crystal, space group, case, theory, remark, result
AgBiOTe, P4/nmm, "(100) slab, 4.1 Å slab", GGA-PBE, -, theoretical electronic band gap 0.5 eV
ordered Bi3SbSe3.5S2.5, -, two-dimensional crystal, GGA-PBEsol, -, theoretical electronic band gap 0.7 eV
B2 NiAl, Pm-3m, "V_{Al} (q = 0), 32-atom host supercell", r²SCAN, -, density of states N(E) averaged over approximately E_F ± 0.4 eV 0.461 states/eV per atom
orthorhombic Ti3Sn, -, "(001) slab, 4.7 Å slab", GGA-PBEsol, -, average nearest-neighbour interatomic distance 2.705 Å; film thickness measured between the outermost atomic centers 2.975 Å; minimum interatomic distance 2.639 Å
ordered Zr0.2Ti0.8N, C2/m, "V_{Ti} (q = 0) (site 1 of 2), 30-atom host supercell", r²SCAN, -, average outward relaxation of the first-neighbor shell around the defect 0.089 Å; maximum atomic displacement in the host lattice 0.149 Å
cubic Li2S, -, "Zn_{Li}, 1 of 32 replaced", r2SCANh, -, theoretical width of the largest electronic gap close to E_F 3.339 eV; theoretical gap between the highest occupied and lowest unoccupied levels 0.916 eV; total magnetic moment per cell 1 μB; largest on-site spin moment 0.281 μB
ordered Hg0.4Zn0.6S, P1, "Hg_{S} (q = 0) (site 2 of 5), 30-atom cell, chemical potentials of the pure elements", r2SCAN+SOC, doubtful: it includes the strain energy of another functional's geometry, formation energy 4.4 eV
ordered Cd0.5Zn0.5S, P3m1, "V_{Zn} (q = 0), 36-atom host supercell", GGA-PBEsol, "doubtful: the moment doesn't fit the electron count, so bands are partly filled on this k-mesh", total magnetic moment per cell 0.501 μB; largest on-site spin moment 0.064 μB